DFT results

With r2SCAN, we obtain for the (001) surface of zirconium cobalt phosphide ZrCo4P2 (space group P42/mnm) (3.5 Å thin film) a DOS within ~0.2 eV of E_F of 0.430 states/eV per atom, a spin polarization ratio near the Fermi energy of -97.99 % and a maximum atom-resolved spin moment of 1.688 μB.
With r2SCAN, we obtain for the (10-10) surface of titanium tantalum carbide TiTaC2 (space group P-3m1) (6.3 Å thin film) a DOS within ~0.2 eV of E_F of 0.312 states/eV per atom.
With HISS, we obtain for SrRh2As2 (space group I4/mmm) a DOS within ~0.2 eV of E_F of 0.310 states/eV per atom.
Calculations on a (110)-oriented Rh2SrSiGe surface (space group P4/nmm) (6.3 Å thin film) with HSE06 yield a DOS within ~0.2 eV of E_F of 0.489 states/eV per atom.
With HSE06, we obtain for the (10-10) surface of Sc3CoIn3Ge2 (space group P-62m) (6.1 Å film) a DOS within ~0.2 eV of E_F of 0.389 states/eV per atom.
Calculations on the barium yttrium molybdenum oxide Ba2YMoO6 (space group Fm-3m) with HSE06 yield a DOS within ~0.2 eV of E_F of 0.318 states/eV per atom.
Calculations on the (010) surface of TiSi (space group Cmcm) (9.3 Å film) with PBEsol yield a DOS within ~0.2 eV of E_F of 0.903 states/eV per atom.
Calculations on the (110) surface of AuNiSb (space group F-43m) (6.4 Å film) with LDA (remark: doubtful) yield a DOS within ~0.2 eV of E_F of 0.591 states/eV per atom.